At the ωB97M-V//r2SCAN+rVV10 level, bare m-HfO2(-111) with adsorbed N2 (coverage 0.76 per nm², intact) shows an adsorption energy (negative if bound) of -0.37 eV.

At the PBEsol + Landauer transport level, the a fault with a vector of about [0.61 -0.59 0.55], which began as the antiphase boundary on (2 3 1) with displacement vector 1/2[1 -1 1] in CsCl-type RuAl (remark: the same calculation in r2SCAN missed its lab check on pure metals' clean boundaries; it slid to another displacement vector as it relaxed) shows a specific resistance of 1.39 fΩ m², a mean electron reflection probability of 65.5 % and a Landauer conductance per area of 0.4725 ×10¹⁵ S/m².